Simulation summary

Boltzmann equation in r2SCAN+U gives Gd<sub>3</sub>CuO<sub>6</sub> in No. 2 (temperature: 300) (remark: without scattering by spins) a r2SCAN+U BTE lattice thermal conductivity κ<sub>lat</sub> at 300 K, averaged over x, y and z of 3.57 W/(m K), a lowest directional κ<sub>L</sub> at 300 K (r²SCAN+U) of 3.02 W/(m K) and a ratio of the largest to the smallest principal lattice thermal conductivity at 300 K in r2SCAN with a Hubbard U correction of 1.3.